N_Si–H near the SiO₂-on-Si(001) interface, model 2 (0.8 Å into the a-SiO₂ from interface 1) was studied in HSE06 hybrid DFT (remark: one site in one model; one charge is only metastable; includes a wider rearrangement of the stack; this method missed its lab check), where its defect level (-1/-2) above EV of silicon equals 1.18 eV.
Within a mean-field microkinetic model on r²SCAN+rVV10//rev-vdW-DF2 (worse than guessing on published processes), thermal ALD of RuAl on Al/Ru-terminated RuAl(110) from Ru(dmbd)(CO)3, then Al(C2H5)3 (doses: 10 Pa for 2 s then 100 Pa for 10 s, with 5 s purges, dmbd: 2,3-dimethylbutadiene) (remark: this model missed its lab check; the model has no sink for the precursor's carbon, so any that stays limits growth; the slab's lower magnetic state isn't used; no growth of RuAl, with solid Al2O3 favoured; that may be false, as this functional puts deposition too far uphill) is found to have a net growth per cycle of aluminum at a deposition temperature of 100 °C of 0.026 atoms/nm² and a net growth per cycle of ruthenium at a deposition temperature of 100 °C of 0.00 atoms/nm².
An O atom (bonded to 1 In and 2 Ga; 3.81 Å from the defect) at interstitial H (charge -1; as H on metal; nearest metals In at 1.7 Å, Ga at 2.7 Å, In at 2.8 Å, Ga at 2.8 Å and Ga at 3.4 Å) in indium gallium oxide (amorphous, 1 In per 1 Ga) was studied in r2SCAN meta-GGA (remark: such values missed their lab check; a learned potential made the glass; usually not the lowest form at this charge), where its oxygen-17 quadrupolar coupling C_Q equals 5.26 MHz and its electric field gradient asymmetry parameter equals 0.68.
An In atom (bonded to 5 O; 3.48 Å from the defect) at interstitial H (charge -1; as a hydroxyl; nearest metals Zn at 2.3 Å, In at 2.5 Å, Zn at 2.5 Å, Zn at 2.7 Å and In at 3.0 Å) in indium zinc oxide (amorphous, 1 In per 1 Zn) was studied in r2SCAN meta-GGA (remark: such values missed their lab check, which had only other elements; a learned potential made the glass; it may ionize in a larger cell; metals trap two of the electrons, and in HSE06 such forms are almost never as stable as charge +1; includes a lasting rearrangement of the glass), where its C_Q (e²qQ/h) of ¹¹⁵In equals -290 MHz and its electric field gradient asymmetry parameter equals 0.39.
An In atom (bonded to 6 O; 3.57 Å from the defect) at interstitial H (charge +1; as a hydroxyl; nearest metals Ga at 2.5 Å, In at 2.6 Å, Ga at 2.7 Å, In at 2.9 Å and Ga at 2.9 Å) in amorphous oxide with a metal composition of In:Ga:Zn = 2:3:1 was studied in LAK on r²SCAN geometries (remark: such values missed their lab check, which had only other elements; a learned potential made the glass; the sign means little, as η is near 1), where its C_Q (e²qQ/h) of ¹¹⁵In equals -158 MHz.
Within DD-RSH-CAM + a hydrogenic model with r²SCAN's band mass, selenium at the arsenic position in luzonite Ga₀.₇₅Al₀.₂₅As (P4̄3m, No. 215) (atomically ordered alloy) (remark: this method missed its lab check) is found to have a (+/0) CTL above the VBM of 1.89 eV and a donor ionization energy (+/0) of 0.00 eV.
Within harmonic transition-state theory on rev-vdW-DF2, the reaction Ir(EtCp)(chd)* → Ir(cyclo[CH2CHCHCHCHCH])(EtCp)* + H* on Ir(100) (chd: 1,3-cyclohexadiene) (remark: this method missed its lab check on barriers) is found to have a log10 of the probability of reaction per surface impingement from the gas at 300 °C of 0.0.
One impact of a neutral 25 eV Kr atom on bare Cu(111) slab (θ = 0°, trajectory passing 0.71 Å from one outermost Cu and 1.90 Å from a second outermost Cu, substrate at 0 K) was studied in r²SCAN molecular dynamics (remark: one trajectory, not a mean), where its kinetic energy of the retained atoms at the end of the 433 fs run equals 5.19 eV, its increase in potential energy at the end of the 433 fs run equals 6.37 eV and its energy lost to the surrounding solid (modeled as damping) by the end of the simulation at 433 fs equals 11.79 eV.